First-principles data

r²SCAN+rVV10 predicts that Pt(MeCp)Me3 adsorbed on bare Mo(110) (undissociated, 0.89 molecules/nm²) (remark: this method missed its lab check; partly dissociated, with a bond stretched by over 18%) has an adsorption energy (negative if bound) of -4.03 eV.
r²SCAN+rVV10//rev-vdW-DF2 gives cyclo[CH2CH2CH2CH2CH2CH2]* on Ru(10-15) (remark: the same calculation in rev-vdW-DF2 missed its lab check) an adsorption energy E_ads (negative = bound) of -1.05 eV and a ΔE_f [CH4(g)/H2(g) reference] of 3.29 eV.
HSE06-D3//r²SCAN+rVV10 gives TaCl5 adsorbed on hydroxylated monoclinic HfO2(-111), with 2.3 terminal OH, 2.3 bridging OH and 2.3 H2O per nm² (undissociated, 0.76 molecules/nm²) (remark: not checked against measurements; a bond of the surface opens) an adsorption energy (negative if bound) of -2.91 eV.
rev-vdW-DF2//r²SCAN+rVV10 predicts that SiH2 on an initially clean TiO2(101) surface, anatase polymorph (undissociated, 0.86 molecules/nm²) (remark: not checked against measurements; the gap nearly closes, so it's sensitive to the cell and method) has an adsorption energy (negative if bound) of -3.78 eV.
r²SCAN+rVV10 predicts that SiCl4 adsorbed on zinc-blende ZnS(110), with one H2S for each top Zn, a third of them split into SH and H (coverage 0.82 per nm², intact) (remark: not checked against measurements) has an adsorption energy (negative if bound) of -0.39 eV.
RPBE gives O2/Cu(111), clean surface (undissociated, 1.14 molecules/nm²) (remark: the same calculation in r2SCAN+rVV10 missed its lab check) an adsorption energy (negative if bound) of -0.33 eV.
optB88-vdW//rev-vdW-DF2 gives MeCp-precovered Ir(111) (1.2 ligands/nm²) with adsorbed H2 (A = 1.61 nm²) (remark: the same calculation in rev-vdW-DF2 missed its lab check on clean surfaces) an adsorption energy E_ads (negative = bound) of -0.10 eV.
HSE06-D3//r²SCAN+rVV10 predicts that CO on a-SiO2 with 4.1 F per nm² (undissociated, 0.69 molecules/nm²) (remark: not checked against measurements; one small patch, and a learned potential made the glass; the surface is metastable, as it has a lower form) has an adsorption energy (negative if bound) of -0.24 eV.
r²SCAN+rVV10//rev-vdW-DF2 gives H2 surface species on an MoSi2(112) slab (tetragonal, Si-terminated) (remark: the same calculation in rev-vdW-DF2 missed its lab check) an adsorption energy E_ads (negative = bound) of -0.06 eV.
r²SCAN+rVV10 predicts that ZrCp(NMe2)3 adsorbed on hydroxylated hexagonal La2O3(0001), with 10.0 OH per nm² (undissociated, 0.83 molecules/nm²) (remark: not checked against measurements; one of several forms of this termination; the surface is metastable, as it has a lower form) has an adsorption energy (negative if bound) of -1.33 eV.
optB88-vdW//rev-vdW-DF2 predicts that CH3N(CH3)CH2CH2NCH2 adsorbed on Ni/Si-terminated NiSi(111) (remark: the same calculation in rev-vdW-DF2 missed its lab check) has an adsorption energy E_ads (negative = bound) of -2.78 eV and a formation energy (gas-phase references: CH4, NH3, H2) of 3.33 eV.
ωB97M-V//r²SCAN+rVV10 gives HCl on the bare surface of amorphous InGaZnO4 (undissociated, 0.86 molecules/nm²) (remark: not checked against measurements; one small patch, and a learned potential made the glass; at best metastable, as a reacted form is lower in r2SCAN+rVV10) an adsorption energy (negative if bound) of -0.44 eV.
vdW-DF2 predicts that Si(nPr)Cl3 adsorbed on TiN(111), with a full layer of O in the places of the next N (undissociated, 1.08 molecules/nm²) (remark: not checked against measurements; an idealized termination) has an adsorption energy (negative if bound) of -0.56 eV.
optB88-vdW//rev-vdW-DF2 gives Co(CO)3(NO)* on Si-terminated CoSi2(111) precovered with 16.1 Si*/nm² (A = 1.12 nm²) (remark: the same calculation in rev-vdW-DF2 missed its lab check on clean surfaces) an adsorption energy E_ads (negative = bound) of -0.92 eV.
RPBE-D3//r²SCAN+rVV10 predicts that trimethyl(pyrrolidino)silane adsorbed on amorphous Si3N4 with 4.3 NH2 and 4.3 NH per nm² (undissociated, 0.86 molecules/nm²) (remark: not checked against measurements; one small patch, and a learned potential made the glass; the surface is metastable, as it has a lower form) has an adsorption energy (negative if bound) of -0.85 eV.
ωB97M-V//r²SCAN+rVV10 gives H2S adsorbed on fluorinated wurtzite ZnO(0001), with 5.6 bridging F per nm² (coverage 0.92 per nm², intact) (remark: not checked against measurements; the slab has an unscreened polarization field; at best metastable, as a reacted form is lower in r2SCAN+rVV10) an adsorption energy (negative if bound) of -0.74 eV.